Computed values

crystal	symmetry	case	theory	remark	result	measured
rhombohedral Na2HfSeO6	R-3	in the Na2HfTeO6 lattice	HISS+SOC	without LO-TO splitting	highest Γ-point phonon frequency 856 cm⁻¹	-
orthorhombic In2Ge2Ga2Te5Se	Amm2	-	DFT-PBEsol	-	average nearest-neighbor distance around Se (CN = 5) 2.876 angstrom	-
Sc6TaNbO2	Fm-3m	-	optB88-vdW	-	average DOS within approximately ±0.4 eV of the Fermi level 1.091 states/eV per atom; highest Γ-point phonon frequency of the simulation cell 411.8 cm⁻¹	-
tetragonal CaSr3S4	P4/mmm	+1.5% isotropic strain within the (100) plane	DFT-r2SCAN	-	c-axis lattice parameter 12.09 angstrom; mass per unit volume 3.303 g/cm^3; average nearest-neighbor distance 2.966 angstrom; minimum first-shell distance around Sr 2.972 angstrom; d_max from Sr to its first coordination shell 3.106 angstrom; (100) out-of-plane strain -0.900 %	-
tetragonal NbVPt2	P4/mmm	-	PET-OMat-S (machine-learned potential)	-	polycrystalline shear modulus in the Voigt-Reuss-Hill approximation 117.6 GPa; modulus of elasticity (Hill average) 300.9 GPa; second-order elastic constant C11 315.6 GPa; second-order elastic constant C12 207.7 GPa; second-order elastic constant C13 149.3 GPa; second-order elastic constant C33 399.6 GPa	-
orthorhombic ZrTi7N4	Imm2	-	DFT-r2SCAN	-	volume 13 Å^3/atom	-
rhombohedral BaCO3	R3m	+1% (0001) biaxial strain, out-of-plane dimension fixed	MACE-MPA-0+D3(BJ) (machine-learned potential)	-	energy relative to the unstrained structure 1.482 meV/atom; mean in-plane stress σ_∥ (positive = tensile) 1.486 GPa	-
orthorhombic BaNiSnSb	Cmcm	-	DFT-PBEsol	-	average DOS within approximately ±0.2 eV of the Fermi level 0.495 states/eV per atom; polycrystalline shear modulus in the Voigt-Reuss-Hill approximation 30.11 GPa; modulus of elasticity (Hill average) 77.53 GPa; Poisson's ratio (Hill) 0.287; longitudinal wave velocity of the polycrystalline aggregate 3.756 km s⁻¹; polycrystalline transverse sound velocity 2.052 km s⁻¹	-
trigonal CoNiCuAl2	P3m1	-	AM05	-	volume 13 Å^3/atom	-
rhombohedral SrAlInSnO6	R3	+2% isotropic strain within the (11-20) plane	r2SCAN+D3(BJ)	-	mean clamped-ion dielectric constant 3.191; directionally averaged long-wavelength refractive index 1.786	-
monoclinic HfSnSi2CGe3	Cm	-	DFT-r2SCAN	-	volume 20 Å^3/atom	-
Sc3Ni2Ga	P4/mmm	-	DFT-PBEsol	-	second-order elastic constant C33 148.6 GPa; second-order elastic constant C44 60.01 GPa; unscreened plasma energy averaged over polarisation directions 4.816 eV; in-plane Drude plasma frequency 5.136 eV; c-axis Drude plasma frequency 4.104 eV; orientation-averaged ρλ product 10.23 10⁻¹⁶ Ω m²	-
In4Ga2P3As3	P3m1	at 4 GPa	DFT-HSE06	-	relative change in volume ΔV/V_0 -5.166 %	-
VCu3	Fm-3m	-	DFT-PBEsol	-	average DOS within approximately ±0.2 eV of the Fermi level 0.550 states/eV per atom; Fermi velocity averaged over the Fermi surface 2.807 10⁵ m/s; polycrystalline shear modulus in the Voigt-Reuss-Hill approximation 59.93 GPa; modulus of elasticity (Hill average) 162.1 GPa; unscreened plasma energy averaged over polarisation directions 3.254 eV; orientation-averaged ρλ product 14.49 10⁻¹⁶ Ω m²	-
monoclinic CsNaCdO2	C2/m	-	r2SCAN+rVV10	-	volume 18 Å^3/atom	-
rhombohedral Au3NbSe3Te	R3m	-	PET-OMAD-S (machine-learned potential)	-	heat of formation -0.3 eV/atom	-
monoclinic AgGaSeTe	Cc	at 3 GPa	DFT-r2SCAN	-	lowest ω_opt(Γ) (< 0 if imaginary) 18.51 cm⁻¹	-
rhombohedral Sc2Se3	R-3	-	r2SCAN0	-	theoretical minimum direct band gap 3.045 eV	Sc2Se3 (Fddd): band gap = 2.13 eV
trigonal SrLaAg2As2	P-3m1	in the SrLaAg2Sb2 lattice	DFT-HSE06	-	lowest ω_opt(Γ) (< 0 if imaginary) 58.66 cm⁻¹	-
L12 NbIr3	-	uniaxial [110] strain of +2%	DFT (LDA)	-	average DOS within approximately ±0.2 eV of the Fermi level 0.408 states/eV per atom; Fermi velocity averaged over the Fermi surface 6.122 10⁵ m/s; energy relative to the unstrained structure 10.31 meV/atom; uniaxial stress (+ tensile, − compressive) 10.88 GPa	-
Li2MgZnAs2	P-4m2	-	DFT-HSE06	-	heat of formation -0.7 eV/atom	-
heazlewoodite (Ni3S2)	-	-	MACE-MPA-0 (machine-learned potential)	-	heat of formation -0.4 eV/atom	formation enthalpy = -47.5 kcal/mol, or -0.412 eV/atom (298 K, H2-H2S equilibrium)
tetragonal CoZn3	I4/mmm	in the CoPt3 lattice	DFT-HSE06	-	theoretical electronic band gap 0.0 eV	-
trigonal In2Al2PAs3	P3m1	-	BLYP	-	theoretical minimum direct band gap 0.246 eV	-
rhombohedral BiAsSe3	R3m	-	rVV10	doubtful: the gap is so narrow that the bands may be inverted	directional harmonic mean hole mass ⟨1/m_h*⟩⁻¹ 0.267 m₀	-
MnRhPtIn	F-43m	-	DFT-PBEsol	-	heat of formation -0.3 eV/atom	-
triclinic ZnCdSb2P2	P1	-	DFT-PBEsol	-	volume 24 Å^3/atom	-
V5S4	I4/m	-	r2SCAN+rVV10	-	heat of formation -1.1 eV/atom	-
CuAuMg6Zn4	Imm2	-	SOGGA	-	heat of formation -0.1 eV/atom	-
Ti2CO	R3m	-	DFT-PBEsol	-	heat of formation -1.8 eV/atom	-
stannite Cu2ZnGeSe4	I-42m	-	DFT (LDA)	doubtful: it includes the strain energy of another functional's geometry	heat of formation -0.3 eV/atom	-
monoclinic VW2N3	Cm	-	PET-MAD-S 1.6 (machine-learned potential)	-	polycrystalline shear modulus in the Voigt-Reuss-Hill approximation 150.0 GPa; modulus of elasticity (Hill average) 390.0 GPa; Poisson's ratio (Hill) 0.300; longitudinal wave velocity of the polycrystalline aggregate 6.312 km s⁻¹; polycrystalline transverse sound velocity 3.372 km s⁻¹; θ_D from the mean sound velocity 526.4 K	-